Simulation summary

Compound; Space group; System; Functional; Remark; Result
orthorhombic Hf₃ZrN₄O₂; Amm2, #38; -; PBEsol; doubtful: it relaxed to a cell whose proportions differ from the given one's by over 8%; computed band gap Eg 1.72 eV
monoclinic Ga₅Al₃As₆Sb₂; Pm, #6; Te incorporated on the Sb sublattice (Te_Sb) (next to 1 Al and 3 Ga), 1 out of 4; HSE06; -; "computed width of the largest electronic gap close to EF 1.217 eV; computed energy separation between the highest filled and lowest empty states 0.000 eV"
tetragonal KAcCl₄; P4/mmm, #123; neutral H at an interstitial site (Hᵢ), 24-site supercell, all Δμ = 0 relative to the elemental phases; r2SCAN+D3(BJ); -; ΔEf 2.13 eV
Y3Rh2Sn; -; (101) film, about 10 Å thick (on the ordered crystal's own axes), with Co for the outermost Rh; HSE06; -; work function 3.04 eV
triclinic Zr₃Ta₂WC₆; P1, #1; B incorporated on the C sublattice (B_C) (next to 2 Ta, 1 W and 3 Zr), 1 out of 18; PBEsol; -; "a-axis lattice constant 3.209 Å; length of lattice vector b 6.419 Å; c 7.156 Å; average of the 6 shortest interatomic distances from the doping site 2.296 Å; relative change in mean atomic volume 0.502 %"
trigonal SnB₂O₃F₂; P31m, #157; 2D slab, 1-layer slab; HSE06; doubtful; IP 11.46 eV
Hf3Ti3Ni4Zn2; I4/mmm; -; r2SCAN; -; enthalpy of formation -0.29 eV per atom
trigonal BaOsBiO₆; P312, #149; neutral H at an interstitial site (Hᵢ), 27-site supercell, all Δμ = 0 relative to the elemental phases; SevenNet-l3i5 (machine-learned potential); -; ΔEf 1.82 eV